DFT results

Q: What does HSE06 give for MoTi₅C₄Si₂ (No. 156)?
A: The density of electronic states g(E) within roughly 0.4 eV on either side of the Fermi level is 0.242 states/eV per atom.

Q: What does GW (G0W0 from HSE06) give for TiSiO₄ (No. 82) (+1.5% (001) biaxial strain)?
A: The computed band gap E_g is 7.69 eV.

Task: estimate the r2SCAN+D3(BJ)-ATM result for SrCaO2 (I41/amd).
Answer: computed band gap E_g 3.96 eV

Task: estimate the r2SCAN+SOC result for Al₂B₂P₃Sb (No. 160).
Answer: mean atomic volume 17.8 Å³ per atom

Q: What does LDA give for H4SnP2F2 (C2/m) (-3% biaxial strain in the (001) plane) (remark: without LO-TO splitting)?
A: The highest phonon wavenumber at q = 0 (without LO–TO splitting) is 2361 cm^-1.

Q: What does PBEsol give for AgInGeO₄ (No. 82)?
A: The lattice parameter a is 5.399 Å, the c-axis lattice parameter is 7.785 Å, the volumetric mass density is 5.259 g/cc and the mean nearest-neighbour (NN) spacing is 1.888 Å.

Task: estimate the r2SCAN result for NaCuSe (No. 63) (P = 8 GPa) (remark: without LO-TO splitting).
Answer: highest phonon wavenumber at q = 0 (without LO–TO splitting) 331 cm^-1

Q: What does MACE-MPA-0 (machine-learned potential) give for Au₂SnSb (No. 160) (remark: without LO-TO splitting)?
A: The highest phonon wavenumber at q = 0 (without LO–TO splitting) is 103 cm^-1.

Task: estimate the r2SCAN result for Mg4SeTe3 (R3m) (-0.8% biaxial strain in the (0001) plane).
Answer: strain energy 0.925 meV per atom and direction-averaged in-plane stress σ_ip (positive for tension) -0.587 GPa

Task: estimate the PBEsol result for SrPt₂ZnMg (No. 119).
Answer: compression modulus 88 GPa

Q: What does r2SCAN give for LuBrI₂ (No. 11) (remark: doubtful)?
A: The hole effective mass m_h* harmonically averaged over directions is 4.254 m_0.

Task: estimate the PET-OMat-S (machine-learned potential) result for ordered BeZnS₁.₇₅Se₀.₂₅ (No. 156).
Answer: formation enthalpy -0.87 eV per atom

Task: estimate the r2SCAN+rVV10 result for HfSnS3Te (P3m1).
Answer: mean atomic volume 25.1 Å³ per atom

Task: estimate the PBEsol result for CaAl₂Te₄ (No. 66).
Answer: static dielectric constant 14.1

Q: What does r2SCAN give for TcAgF₆ (No. 148)?
A: The density of electronic states g(E) within roughly 0.2 eV on either side of the Fermi level is 1.743 states/eV per atom, the arithmetic mean of the Voigt and Reuss shear moduli is 7.46 GPa, the Hill-averaged Young's modulus is 19.93 GPa, the C11 is 29.84 GPa, the C12 is 12.47 GPa and the C13 is 16.89 GPa.

Task: estimate the PBEsol result for NiAs-type ScTe (P63/mmc).
Answer: lowest optical-branch frequency at the BZ center (negative for an imaginary mode) 120.0 cm^-1

Task: estimate the r2SCAN result for beta-Si3N4 (P63/m) (at 9 GPa).
Answer: relative volume variation -3.269 %

Task: estimate the PET-MAD-S 1.6 (machine-learned potential) result for Ti₂Cr (No. 63) (under uniaxial strain of -2.4% in the [010] direction).
Answer: mean atomic volume 15.0 Å³ per atom

Q: What does HSE06 give for CaRuNiSi₂ (No. 119)?
A: The formation enthalpy is -0.75 eV per atom.

Q: What does r2SCAN give for Ba2P (Fm-3m)?
A: The volumetric mass density is 4.474 g/cc, the mean nearest-neighbour (NN) spacing is 3.327 Å, the lattice parameter a is 7.684 Å and the ⟨d⟩ from the P site to its 8 NNs is 3.327 Å.

Task: estimate the HSE06 result for ZrZnCoAl (No. 216).
Answer: mean atomic volume 14.7 Å³ per atom

Q: What does MS-B86bl give for LiLa2AuO2Te2 (P-4m2)?
A: The formation enthalpy is -2.08 eV per atom.

Q: What does r2SCAN give for LaHfIr₂ (No. 123)?
A: The formation enthalpy is -0.82 eV per atom.

Task: estimate the TM result for 3R-AgAlO₂ (+2.4% biaxial strain in (10-10), no Poisson relaxation).
Answer: strain energy 16.61 meV per atom and direction-averaged in-plane stress σ_ip (positive for tension) 9.772 GPa